DFT results

With detailed balance with unit sticking on r2SCAN+rVV10//rev-vdW-DF2, we obtain for Al(N(CH3)2)2Br adsorbed on Al-terminated Al3Ti(110) (remark: the same calculation in rev-vdW-DF2 missed its lab check on binding energies) a log10 of the desorption rate constant in s⁻¹ at 200 °C of -11.6, a log10 of the desorption rate constant in s⁻¹ at 300 °C of -6.2 and a log10 of the desorption rate constant in s⁻¹ at 400 °C of -2.4. With detailed balance with unit sticking on rev-vdW-DF2, we obtain for HN(CH3)2 on Si-terminated TaSi2(10-12) (remark: this method missed its lab check on binding energies) a log10 of the desorption rate constant in s⁻¹ at 200 °C of 5.1, a log10 of the desorption rate constant in s⁻¹ at 300 °C of 7.1 and a log10 of the desorption rate constant in s⁻¹ at 400 °C of 8.4. Calculations on Al(N(CH3)2)2(C5H5) adsorbed on the mixed Al–Sc termination of Al3Sc(111) with detailed balance with unit sticking on rev-vdW-DF2 (remark: this method missed its lab check on binding energies) yield a log10 of the desorption rate constant in s⁻¹ at 200 °C of -1.8, a log10 of the desorption rate constant in s⁻¹ at 300 °C of 2.0 and a log10 of the desorption rate constant in s⁻¹ at 400 °C of 4.7. With detailed balance with unit sticking on r2SCAN+rVV10//rev-vdW-DF2, we obtain for Al(CH2CHCH2)I2 on Al/Rh-terminated RhAl(110) (remark: the same calculation in rev-vdW-DF2 missed its lab check on binding energies; some starts fell apart, so it may be short-lived) a log10 of the desorption rate constant in s⁻¹ at 200 °C of -21.4, a log10 of the desorption rate constant in s⁻¹ at 300 °C of -14.4 and a log10 of the desorption rate constant in s⁻¹ at 400 °C of -9.5. With detailed balance with unit sticking on r2SCAN+rVV10//rev-vdW-DF2, we obtain for SiHI3 on Si-terminated h-MoSi2(10-11) (remark: the same calculation in rev-vdW-DF2 missed its lab check on binding energies) a log10 of the desorption rate constant in s⁻¹ at 200 °C of 10.5, a log10 of the desorption rate constant in s⁻¹ at 300 °C of 11.6 and a log10 of the desorption rate constant in s⁻¹ at 400 °C of 12.3. With detailed balance with unit sticking on optB88-vdW//rev-vdW-DF2, we obtain for Ru(C6H6)(tmm) adsorbed on Ru(0001) (tmm: trimethylenemethane) (remark: the same calculation in rev-vdW-DF2 missed its lab check on binding energies) a log10 of the desorption rate constant in s⁻¹ at 200 °C of -0.8, a log10 of the desorption rate constant in s⁻¹ at 300 °C of 2.2 and a log10 of the desorption rate constant in s⁻¹ at 400 °C of 4.3. Calculations on cyclo[CH2CH2CH2CH2CHCH] adsorbed on Si-terminated TiSi(210) (axes b < c < a) with detailed balance with unit sticking on optB88-vdW//rev-vdW-DF2 (remark: the same calculation in rev-vdW-DF2 missed its lab check on binding energies) yield a log10 of the desorption rate constant in s⁻¹ at 200 °C of 7.3, a log10 of the desorption rate constant in s⁻¹ at 300 °C of 8.8 and a log10 of the desorption rate constant in s⁻¹ at 400 °C of 9.9. With detailed balance with unit sticking on rev-vdW-DF2, we obtain for CH3C(CH2)CH3 on the Al-terminated (001) surface of θ-phase CuAl2 (remark: this method missed its lab check on binding energies) a log10 of the desorption rate constant in s⁻¹ at 200 °C of 7.5, a log10 of the desorption rate constant in s⁻¹ at 300 °C of 9.3 and a log10 of the desorption rate constant in s⁻¹ at 400 °C of 10.4. With detailed balance with unit sticking on RPBE//rev-vdW-DF2, we obtain for NiF2 on Ni/Si-terminated NiSi(111) (remark: the same calculation in rev-vdW-DF2 missed its lab check on binding energies; some starts fell apart, so it may be short-lived) a log10 of the desorption rate constant in s⁻¹ at 200 °C of -18.8, a log10 of the desorption rate constant in s⁻¹ at 300 °C of -12.6 and a log10 of the desorption rate constant in s⁻¹ at 400 °C of -8.2. Calculations on Al(iPr2AMD)(CH3)2 adsorbed on NiAl(110) with mixed Al–Ni termination (iPr-amd: N,N'-diisopropylacetamidinate) with detailed balance with unit sticking on rev-vdW-DF2 (remark: this method missed its lab check on binding energies) yield a log10 of the desorption rate constant in s⁻¹ at 200 °C of 10.2, a log10 of the desorption rate constant in s⁻¹ at 300 °C of 11.6 and a log10 of the desorption rate constant in s⁻¹ at 400 °C of 12.5. Calculations on CH2NH on MnP-type RhSi(011), Si-terminated, in the b < a < c axis setting with detailed balance with unit sticking on RPBE//rev-vdW-DF2 (remark: the same calculation in rev-vdW-DF2 missed its lab check on binding energies) yield a log10 of the desorption rate constant in s⁻¹ at 200 °C of 10.2, a log10 of the desorption rate constant in s⁻¹ at 300 °C of 11.5 and a log10 of the desorption rate constant in s⁻¹ at 400 °C of 12.4. Calculations on NH3 on N/Ti-terminated TiN(100) with detailed balance with unit sticking on rev-vdW-DF2 (remark: this method missed its lab check on binding energies) yield a log10 of the desorption rate constant in s⁻¹ at 200 °C of 7.0, a log10 of the desorption rate constant in s⁻¹ at 300 °C of 8.4 and a log10 of the desorption rate constant in s⁻¹ at 400 °C of 9.3.